Calculations on ZrCrNa2Se4 in P2/m with r2SCAN yield a formation energy per atom of -1.31 eV per atom.